Simulation summary

r2SCAN meta-GGA gives selenium on the phosphorus sublattice at the P-core 90° Shockley partial dislocation in cubic indium(III) phosphide [F-43m, No. 216] (Burgers vector 1/6⟨112⟩, line along ⟨110⟩, glide plane (111), core structure: glide set, with the double-period reconstruction, one defect per 16.7 Å of line) a distance from Se to its nearest atom (at the core, charge +1) of 2.73 Å, a Löwdin charge of Se (at the core, charge +1) of -0.21 e, a distance of its best site from the core's centre (charge +1) of 5.0 Å and an excess Voronoi volume of its best site in the clean core (charge +1) of 2.6 %.